Computed values

With r²SCAN, we obtain for the (11-20) surface of Ga23Si2As12P11 (P3m1) a surface energy of 0.80 J/m2.
With r²SCAN, we obtain for a (11-1)-oriented AgCuTa2O6 surface (C2/m, monoclinic) (remark: perhaps lowered by a distortion) a surface energy of 0.75 J/m2.
With r²SCAN, we obtain for a (100)-oriented Si15BC16 surface (Cm, monoclinic) (remark: may be polar) a surface energy of 2.42 J/m2.
Calculations on a (10-14)-oriented ordered Cd0.5Zn0.5O surface (R-3m, rhombohedral) with r²SCAN yield a surface energy of 0.72 J/m2.
With r²SCAN, we obtain for a (22-1)-oriented TiWO5 surface (Cc, monoclinic) a surface energy of 0.54 J/m2.
Calculations on a (111)-oriented pyrochlore-type Pm2Zr2O7 surface with r²SCAN (remark: may be polar) yield a surface energy of 1.65 J/m2.
With r²SCAN, we obtain for a (30-32)-oriented DyNiTl surface (P-62m, hexagonal) (no spin) a surface energy of 1.14 J/m2.
Calculations on a (010)-oriented La2TiVO6 surface (P21/c, monoclinic) with r²SCAN yield a surface energy of 1.34 J/m2.
Calculations on a (011)-oriented orthorhombic iridium monosilicide surface with r2SCAN+rVV10 yield a surface energy of 1.98 J/m2.
Calculations on a (0001)-oriented Pt9Al surface (P-62m, hexagonal) with GGA-PBEsol yield a surface energy of 1.65 J/m2.
Calculations on a (010)-oriented CuAu2TaTe4 surface (I222, orthorhombic) with r2SCAN+rVV10 yield a surface energy of 0.18 J/m2.
Calculations on a (001)-oriented Al14P8Te9 surface (P21, monoclinic) with r²SCAN yield a surface energy of 0.37 J/m2.
With r2SCAN+rVV10, we obtain for a (021)-oriented ordered LiSrSb0.75As0.25 surface (Pmn21, orthorhombic) a surface energy of 0.78 J/m2.
Calculations on a (010)-oriented Ta2Mn2SiP surface (Pmc21, orthorhombic) with r2SCAN+rVV10 yield a surface energy of 2.83 J/m2.
Calculations on a (113)-oriented ScFe2Co4Pt9 surface (P4/mmm, tetragonal) with r²SCAN yield a surface energy of 1.95 J/m2.
With r²SCAN, we obtain for a (100)-oriented Ti7CuAl4 surface (Pm, monoclinic) a surface energy of 2.01 J/m2.
Calculations on a (201)-oriented Ni13OsZn6Ga4 surface (P1, triclinic) (no spin) with r²SCAN yield a surface energy of 1.74 J/m2.
With r²SCAN, we obtain for a (331)-oriented Sc2WAl3 surface (P4332, cubic) a surface energy of 1.78 J/m2.
With r²SCAN, we obtain for a (211)-oriented ordered Zr0.5Ti0.5Zn2 surface (F-43m, cubic) a surface energy of 1.76 J/m2.
With r²SCAN, we obtain for a (210)-oriented Y4ON surface (P21/m, monoclinic) a surface energy of 0.99 J/m2.
Calculations on a (010)-oriented Pb3Hf2O10 surface (Pca21, orthorhombic) with r²SCAN yield a surface energy of 1.31 J/m2.
With r²SCAN, we obtain for a (012)-oriented NbV3O10 surface (P21, monoclinic) (remark: perhaps lowered by a distortion) a surface energy of 0.62 J/m2.
With r2SCAN+U, we obtain for a (110)-oriented ordered Ba0.5Sr0.5Ni2V2O8 surface (I-4c2, tetragonal) a surface energy of 1.09 J/m2.
Calculations on the (310) surface of BaIr4As12 (Im-3) with r2SCAN+rVV10 yield a surface energy of 1.12 J/m2.